Calculated properties

| formula | space group | functional | V/N [Å³/atom] |
|---|---|---|---|
| Rh3Pb2Se2 | R-3m | DFT-PBEsol | 19.5 |